{"formula": "ordered Si1.5Ge0.5C(100) surface", "sg": "Pmn2_1, orthorhombic", "case": "slab thickness = 7.8 Å", "xc": "PET-MAD-S 1.6 (machine-learned potential)", "γ_surf [J m⁻²]": 1.58}
{"formula": "La3Ag5Zn6", "sg": "C2/m, monoclinic", "xc": "DFT (PBEsol)", "DOS near EF (about ±0.4 eV) [states/eV per atom]": 0.581}
{"formula": "Cd3Hg3SeTe5", "sg": "P3m1, trigonal", "xc": "DFT (r2SCAN)", "unit-cell parameter a [Å]": 4.595, "c [Å]": 22.62}
{"formula": "Y6ZnGeN8", "sg": "P-42m, tetragonal", "case": "Zn_{Y}[0] (site 3 of 3), 32-atom supercell, referenced to the pure elements", "xc": "DFT (PBEsol)", "E_f [eV]": 4.70}
{"formula": "ZrS3", "case": "sheet", "xc": "DFT (LDA)", "ionisation energy [eV]": 6.05}
{"formula": "Fe5GaAl2", "sg": "I4/mmm, tetragonal", "case": "V_{Fe}[0] (next to 4 Al, 2 Fe and 2 Ga), 32-atom supercell, referenced to the pure elements", "xc": "hybrid DFT (HSE06)", "remark": "doubtful: it includes the strain energy of another functional's geometry", "E_f [eV]": -0.76}
{"formula": "BaIrIn4", "sg": "Pmma, orthorhombic", "case": "Ga_{In} (next to 2 Ir), substituted fraction x = 1/16", "xc": "r2SCAN+SOC", "remark": "doubtful: it includes the strain energy of another functional's geometry", "energy of substitution [eV]": -0.33}
{"formula": "MgRh2Si", "sg": "P4/mmm", "case": "neutral Rh-on-Si antisite, 32-atom cell", "xc": "DFT (LDA)", "DOS near EF (about ±0.4 eV) [states/eV per atom]": 0.403}
{"formula": "ZnIn2GeO6", "sg": "R3, rhombohedral", "case": "Mg_{In} (site 1 of 2), substituted fraction x = 1/8", "xc": "DFT (LDA)", "remark": "doubtful", "total magnetic moment per cell [μ_B]": 0.432, "maximum local spin moment [μ_B]": 0.025}
{"formula": "chalcopyrite CdSiAs2", "sg": "I-42d", "case": "Ag substituting for Si, 1 in 8", "xc": "r2SCAN+rVV10", "energy of substitution [eV]": 2.52}
{"formula": "ordered PdGe0.5Si0.5", "sg": "P2_1, monoclinic", "xc": "BLYP", "DOS near EF (about ±0.2 eV) [states/eV per atom]": 0.286}
{"formula": "V2ZnN(10-10) surface", "sg": "P6_3/mmc, hexagonal", "case": "slab thickness = 12.4 Å", "xc": "AM05", "work function Φ [eV]": 3.48}
{"formula": "In7NP6", "sg": "Cm, monoclinic", "case": "Si_{P} (site 3 of 3), substituted fraction x = 1/12", "xc": "DFT (PBEsol)", "energy of substitution [eV]": 1.68}
{"formula": "Mg5Rh6Bi", "sg": "C2/m", "xc": "vdW-DF-C09", "DOS near EF (about ±0.4 eV) [states/eV per atom]": 0.392}
{"formula": "Li3IrO4", "sg": "P-1", "xc": "r2SCANh", "calculated largest spacing between adjacent energy levels near the Fermi level [eV]": 1.829, "calculated gap between the highest occupied and lowest unoccupied levels [eV]": 1.829, "maximum local spin moment [μ_B]": 0.951}
{"formula": "LaAuS2", "sg": "Pnnm", "case": "Te substituting for S, 1 in 16", "xc": "r2SCAN+D4+SOC", "remark": "doubtful: it includes the strain energy of another functional's geometry", "energy of substitution [eV]": 1.30}
{"formula": "SnSi3CGe3", "sg": "Amm2, orthorhombic", "case": "In_{Si} (4-fold site), substituted fraction x = 1/12", "xc": "DFT (PBEsol)", "unit-cell parameter a [Å]": 3.682, "lattice constant b [Å]": 8.202, "c [Å]": 10.03, "⟨d⟩ from the doped site to its 2 NNs [Å]": 2.460, "relative change in mean atomic volume [%]": 2.925}
{"formula": "B2 ScAg(110) surface", "sg": "Pm-3m, cubic", "case": "slab thickness = 9.6 Å", "xc": "DFT (r2SCAN)", "DOS near EF (about ±0.2 eV) [states/eV per atom]": 0.956}
{"formula": "SrRh2O6", "sg": "P-31m, trigonal", "xc": "DFT (PBEsol)", "unit-cell parameter a [Å]": 5.198, "c [Å]": 5.154}
{"formula": "NdAlH6", "sg": "R-3m", "case": "(11-20) surface, 15.7 Å film", "xc": "DFT (PBEsol)", "remark": "doubtful", "magnetic moment per atom [μ_B/atom]": 0.23}
{"formula": "Fe3Co2Pt", "sg": "P-3m1, trigonal", "xc": "PBEsol+DMFT", "largest long-lived d-shell local moment in the paramagnetic state [μ_B]": 2.471, "maximum equal-time d-shell moment [μ_B]": 2.723}
{"formula": "Sc3PdGa2", "case": "film with its surfaces parallel to the (101) planes, approx. thickness: 9 Å, orientation: {310} (parent cubic basis), substitution: In for outermost Ga", "xc": "vdW-DF-cx", "work function Φ [eV]": 2.96}
{"formula": "NpCl3(0001) surface", "sg": "P6_3/m, hexagonal", "case": "slab thickness = 4.2 Å", "xc": "DFT (PBEsol)", "magnetic moment per atom [μ_B/atom]": 1.00}
{"formula": "Ta2VO6", "sg": "P4_2/mnm, tetragonal", "case": "Pb_{Ta}, substituted fraction x = 1/8", "xc": "DFT (r2SCAN)", "remark": "not the ground state", "calculated largest spacing between adjacent energy levels near the Fermi level [eV]": 0.411, "calculated gap between the highest occupied and lowest unoccupied levels [eV]": 0.000}